Q: What does DFT-r2SCAN give for Mo$_3$Ge$_6$H (C2) (non-spin-polarized)?
A: The energy of formation is 0.1 eV/atom.

Task: estimate the DFT-r2SCAN result for Li4BaZn (P-6m2).
Answer: energy of formation -0.1 eV/atom

Task: estimate the r²SCAN+D4 result for Lu$_2$HfS$_5$ (C2/m).
Answer: calculated band gap 2.0 eV

Q: What does r²SCAN+U give for Mn15Si8O32 (P1)?
A: The volume is 12 Å³/atom.

Task: estimate the PET-MAD result for the Y$_2$MgO$_2$Se$_2$(11$\bar{2}$0) surface (R$\bar{3}$m).
Answer: adsorption energy of whole H2 by a learned potential, which relaxed the structures -0.17 eV

Q: What does derived from the filling of voids (a learned potential's choice of filling) give for AlV$_4$O$_8$ (R3m) (element: Li)?
A: The capacity on filling it with Li is 73 mAh/g.

Task: estimate the DFT-r2SCAN result for Cs$_8$Hf$_2$Zr$_2$Ti$_{11}$GeO$_{35}$Te (P1).
Answer: bulk modulus 45 GPa

Q: What does r²SCAN+rVV10 give for NaBiTiO$_4$ (Pbcm)?
A: The density-of-states mass of the electrons is 2.74 mₑ, the density-of-states mass of the holes is 6.73 mₑ, the electrons' least distance to the next band, among the states near their edge is 0.00 eV, the electron mass in the lightest direction is 0.66 mₑ, the distance from the electrons' edge to the other spin's is 0.00 eV and the electrons' distance to the next band at their edge is 0.00 eV.

Q: What does r²SCAN+rVV10 give for Rb$_2$GdThO$_3$N (Pm)?
A: The largest atomic moment is 6.86 μB, the magnetisation is 0.00 T and the lead of parallel spins over the best other order is -2 meV per magnetic atom.

Q: What does r²SCAN+rVV10 give for the chalcopyrite copper indium ditelluride(1 0 2) surface?
A: The surface energy is 0.5 J/m2.

Task: estimate the DFT-r2SCAN result for SrZn2Si2 (I4/mmm).
Answer: shear modulus 47 GPa and Young's modulus 116 GPa

Task: estimate the r²SCAN+rVV10 result for KSr$_2$Ni$_5$Ge$_5$ (Amm2).
Answer: shear modulus 29 GPa and Young's modulus 71 GPa

Q: What does r²SCAN+rVV10 give for KS$_6$ (P1)?
A: The shear modulus is 6 GPa and the Young's modulus is 15 GPa.

Task: estimate the DFT-r2SCAN result for Ba$_6$Zn$_6$Ge$_6$O$_{23}$(O$_2$) (P1).
Answer: hole self-trapping energy 1.50 eV and depth of the self-trapped hole's level 3.17 eV

Q: What does DFT-r2SCAN give for the (110) surface of Mg3Ni2Ge (Fd-3m) (no spin)?
A: The surface energy is 1.3 J/m2.

Q: What does DFT-r2SCAN give for Ca4AuSb2 (I-42d)?
A: The volume is 29 Å³/atom.

Q: What does DFT-r2SCAN give for the PdPtHg$_2$(1 3 1) surface (Cmcm)?
A: The work function is 4.7 eV.

Q: What does r²SCAN+rVV10 give for a neutral lithium vacancy (V$_{Li}$) in LiAl$_5$Te$_4$ (I$\bar{4}$) (Li-rich growth conditions)?
A: The defect formation energy is 2.1 eV.

Task: estimate the DFT-HSE06 result for Tl2Ge7S8 (P21/c).
Answer: band gap of a free layer in HSE06 1.57 eV

Q: What does DFT-r2SCAN give for YHgHf2N2 (P63/mmc)?
A: The shear modulus is 103 GPa and the Young's modulus is 255 GPa.

Task: estimate the DFT-r2SCAN result for manganese mononitride (P4).
Answer: density 6.13 g/cm³, energy above competing phases 17 meV/atom, cohesive energy 4.58 eV/atom and states at Fermi level 0.28 per eV per atom

Task: estimate the the study of adsorption in HSE06+D4 (starting from r²SCAN's structures) result for the BaSm$_2$PdO$_5$(1 0 1) surface (P4/mbm).
Answer: adsorption energy of CO by HSE06+D4 -2.17 eV

Task: estimate the DFT-r2SCAN result for Na$_4$Li$_3$Ag$_2$Mg$_3$Te$_8$ (P3m1).
Answer: volume 28 Å³/atom

Q: What does DFT-r2SCAN give for Zr$_5$MnAl$_3$ (P6$_3$/mcm)?
A: The volume is 20 Å³/atom.